Q: What does DFT (r2SCAN) give for the (101) surface of Ru2NbGe (I4/mmm)?
A: The WF is 4.76 eV.

Task: estimate the DFT (r2SCAN) result for the (112) surface of Sc₂Ru₄SnTe (No. 123).
Answer: WF 4.02 eV